Calculated properties

| compound | method | remark | bond dissociation enthalpy (BDE) at 298 K [kJ/mol] |
|---|---|---|---|
| gas-phase reaction PtF6 → PtF5 + F | CCSD(T)//PBE0-D3(BJ) | not checked against measurements; spin-orbit coupling is treated only roughly; the program warned about an electronic state | 183.8 |